polar orthorhombic (Pca21) Hf0.5Zr0.5O2 with S on 1.56% of the anion sites, stress-free, one quasi-random Hf16Zr16O63S cell, uniform polarization reversal through the tetragonal structure / r2SCAN+rVV10 / mean travel of the anions relative to the cations 0.604 Å / effective charge of an anion over its travel -1.95 e